First-principles data

| Compound | Case | Functional | Remark | Q_Bader of N (ground state) [e] | Bader charge on N in the core-hole state, including the charge of the hole [e] |
|---|---|---|---|---|---|
| β-Si3N4(0001) surface with 6.0 NH2 and 6.0 NH groups per nm² | surface N atom (bonded to 2 H and 2 Si; donating 2 H bonds to N; 1.4 Å below the adsorbate-free surface's top heavy atom) beside the adsorbed product of the step N-H* + MoF6 → N-MoF5* + HF, coverage 0.67 per nm² | r²SCAN on r²SCAN+rVV10 geometries | the product may have lower forms | -1.84 | -1.54 |